Computed values

Compound  Case  Functional  Result
AlMe2Cl adsorbed on the bare Ni(111) surface  coverage 1.20 per nm², reacted: split into AlCH3Cl (on Ni) and CH3 (on Ni), 1 Al-C bond opened  rev-vdW-DF2  shortest bond from adsorbate Al to surface Ni 2.38 Å
adsorbed Al(N(CH3)2)Cl2 on the mixed Al–Ni-terminated (110) facet of NiAl  -  rev-vdW-DF2  shortest bond from adsorbate Al to surface Ni 2.34 Å; shortest bond from adsorbate Al to surface Al 2.89 Å; shortest bond from adsorbate N to surface Al 2.05 Å; shortest bond from adsorbate Cl to surface Al 2.54 Å; Al-N bond length within the adsorbate 1.96 Å; longest C-N bond length within the adsorbate 1.49 Å